Compound & System & Theory & Remark & Result \\
\hline
amorphous HfO2 with 6.7 F per nm² & bis(cyclopentadienyl)ruthenium adsorbed, 1.19 nm² cell & transition-state theory on r²SCAN+rVV10 & not checked against measurements; one patch of a glass that a learned potential made; the slab has a lower form & activation energy for molecular desorption from the Arrhenius equation at 250 °C 1.00 eV; log10 of the pre-exponential factor for molecular desorption in s⁻¹ at 250 °C 16.8; common logarithm of k$_{des}$ in s⁻¹ for the molecularly adsorbed species leaving intact at 150 °C 4.8; common logarithm of k$_{des}$ in s⁻¹ for the molecularly adsorbed species leaving intact at 250 °C 7.1; common logarithm of k$_{des}$ in s⁻¹ for the molecularly adsorbed species leaving intact at 350 °C 8.7; common logarithm of k$_{des}$ in s⁻¹ for the molecularly adsorbed species leaving intact at 450 °C 9.7 \\
Si$_{0.5}$Ge$_{0.5}$(100) whose mixed Si-Ge dimers bear OH on Si and H on Ge, on alternating sides of the row & reaction Ge-H* + Ru(EtCp)2 → Ge-Ru(EtCp)* + EtCpH (Ru(EtCp)2 = bis(ethylcyclopentadienyl)ruthenium) at a full inhibitor layer of (dimethylamino)trimethylsilane (bound by SiMe3(NMe2) + H* → SiC3H9* + C2H7N; 3.3 per nm²), less one molecule per cell,, 1.22 nm² cell, gas at 10 Pa & transition-state theory on HSE06-D3(BJ)//r²SCAN+rVV10 & not checked against measurements; a higher saddle may lie on the way; from a constrained structure, not a true saddle; one random arrangement of the alloy; the separated products may be too high; with estimated vibrations & lg(r$_{net}$ / s⁻¹) per site, competing pathways excluded, T = 150 °C -35.0; lg(r$_{net}$ / s⁻¹) per site, competing pathways excluded, T = 250 °C -28.5; lg(r$_{net}$ / s⁻¹) per site, competing pathways excluded, T = 350 °C -24.0 \\
wurtzite CoO(0001) with 5.7 bridging OH per nm² (a model of cobalt's native oxide) & reaction O-H* + HfCl4 → O-HfCl3* + HCl at a full inhibitor layer of (dimethylamino)trimethylsilane (bound by SiMe3(NMe2) + H* → SiC3H9* + C2H7N; 2.8 per nm²), less one molecule per cell,, 1.40 nm² cell, gas at 10 Pa & transition-state theory on r²SCAN+rVV10 & not checked against measurements; from a constrained structure, not a true saddle; the products lie above the transition state; with estimated vibrations & Arrhenius parameter E$_a$ for the rate constant from the adsorbed state at 250 °C 0.96 eV; log10 of the forward prefactor in s⁻¹ at 250 °C, with the adsorbed state as the initial state 13.1; base-10 logarithm of the unimolecular rate constant from the adsorbed state in s⁻¹ at 250 °C 3.9; log10 of the reactive sticking coefficient at 250 °C 0.0 \\
amorphous SiO$_2$ with 4.1 OH/nm² & bis(cyclopentadienyl)dihydridomolybdenum adsorbed on a full inhibitor layer of acetic acid (bound by AcOH + OH* → C2H3O2* + H2O; 3.4 per nm²), less one molecule per cell,, 1.45 nm² cell & r²SCAN+rVV10 & not checked against measurements; one patch of a glass that a learned potential made; the slab has a lower form & energy change on adsorption of the intact molecule (negative if bound) -0.67 eV \\
bare (0001) face of ruthenium & reaction Ru(tmm)(CO)3 → Ru(tmm)(CO)2* + CO* (Ru(tmm)(CO)3 = tricarbonyl(trimethylenemethane)ruthenium) at a full inhibitor layer of FC6H4NH2 (bound by FC6H4NH2 → C6H5NF* + ½ H2; 2.5 per nm²), less one molecule per cell,, 1.57 nm² cell & optB88-vdW//r²SCAN+rVV10 & not checked against measurements; the top may be a constrained point on the way into the layer & energy of the transition state with respect to the separated reactants -0.19 eV; ΔE$_{TS}$ = E$_{TS}$(with inhibitor) − E$_{TS}$(without inhibitor), best site on each surface 2.96 eV \\
clean (110)-oriented NiAl surface & reaction MoO2Cl2 → MoOCl2* + O* at a full inhibitor layer of aniline (bound by aniline → C6H6N* + ½ H2; 4.3 per nm²), 0.92 nm² cell & optB88-vdW//r²SCAN+rVV10 & not checked against measurements; from a constrained structure, not a true saddle; the inhibitors move aside, over an unknown barrier; the top may be a constrained point on the way into the layer & energy of the transition state with respect to the separated reactants 0.86 eV; ΔE$_{TS}$ = E$_{TS}$(with inhibitor) − E$_{TS}$(without inhibitor), best site on each surface 2.66 eV \\
OH-terminated a-MoO$_3$ (4.1 OH/nm²) as a model for molybdenum native oxide & dicarbonyl(methylcyclopentadienyl)(nitrosyl)molybdenum adsorbed, 1.46 nm² cell, gas at 10 Pa & transition-state theory on optB88-vdW//r²SCAN+rVV10 & not checked against measurements; one patch of a glass that a learned potential made & log10 θ$_{eq}$ of the intact molecule at 250 °C, neglecting reactions -3.0 \\
clean (100)-oriented TiN surface & MoCl5 adsorbed on a full inhibitor layer of ethanethiol (bound by EtSH → C2H5S* + ½ H2; 5.0 per nm²), less one molecule per cell,, 1.78 nm² cell & transition-state theory on optB88-vdW//r²SCAN+rVV10 & not checked against measurements; with estimated vibrations & activation energy for molecular desorption from the Arrhenius equation at 400 °C 3.23 eV; common logarithm of k$_{des}$ in s⁻¹ for the molecularly adsorbed species leaving intact at 250 °C -11.9; common logarithm of k$_{des}$ in s⁻¹ for the molecularly adsorbed species leaving intact at 400 °C -4.9; common logarithm of k$_{des}$ in s⁻¹ for the molecularly adsorbed species leaving intact at 550 °C -0.5 \\
bare cubic TaN(100), distorted & reaction BuSH → SBu* + H* (by S-H scission, with the H going to the surface's N; BuSH = butanethiol), 1.54 nm² cell & optB88-vdW//r²SCAN+rVV10 & r2SCAN+rVV10 missed its lab check on barriers; a structure isn't fully relaxed; its electronic state is in doubt; the ideal slab's distortion is peculiar to this cell & activation barrier relative to the adsorbed state 0.43 eV; energy of the transition state with respect to the separated reactants -0.89 eV \\
F-terminated amorphous Al$_2$O$_3$ (7.2 F nm⁻²) & reaction F* + MoCl5 → Cl* + MoFCl4 at a full inhibitor layer of aniline (bound by aniline → aniline*; 0.9 per nm²), 1.11 nm² cell & HSE06-D3(BJ)//r²SCAN+rVV10 & not checked against measurements; one patch of a glass that a learned potential made; the slab has a lower form & net reaction energy with reactants and products at infinite separation 0.09 eV \\
model native oxide of W (amorphous WO$_3$, 4.1 OH per nm²) bearing O-MoO$_2$Br* from O-H* + MoO$_2$Br$_2$ → O-MoO$_2$Br* + HBr & reaction MoO2Br* + H2 → MoHO2* + HBr, 1.46 nm² cell & r²SCAN+rVV10 & not checked against measurements; one patch of a glass that a learned potential made & activation barrier relative to the adsorbed state 1.05 eV; energy of the transition state with respect to the separated reactants 0.94 eV; reaction energy to the adsorbed products, relative to the separated reactants 0.89 eV; net reaction energy with reactants and products at infinite separation 1.29 eV; by-product desorption energy 0.41 eV \\
bare Cu(111) & reaction AlEt3 → AlEt2* + Et* (AlEt3 = triethylaluminium) at a full inhibitor layer of aniline (bound by aniline → C6H6N* + ½ H2; 5.4 per nm²), 1.48 nm² cell, gas at 10 Pa & transition-state theory on optB88-vdW//r²SCAN+rVV10 & not checked against measurements; a structure isn't fully relaxed; a surface atom is drawn up, over an unknown barrier; an inhibitor lifts off the surface, over an unknown barrier; from a constrained structure, not a true saddle; includes a rearrangement of the surface; the final products' energy is unknown; the inhibitors move aside, over an unknown barrier; with estimated vibrations & lg(r$_{net}$ / s⁻¹) per site, competing pathways excluded, T = 150 °C -39.8; lg(r$_{net}$ / s⁻¹) per site, competing pathways excluded, T = 250 °C -32.5; lg(r$_{net}$ / s⁻¹) per site, competing pathways excluded, T = 350 °C -27.6 \\